At the DFT-LDA level, neutral S_Zr in a sheet of ZrS2 (zirconium sulfide) (36-atom simulation cell) (remark: doubtful) shows an ionization potential (IP) of 6.53 eV.

At the PET-OMat-S (machine-learned potential) level, tetragonal intermetallic Ca2Pb3Sn3 (P-4m2, tetragonal) shows a heat of formation of -0.34 eV per atom.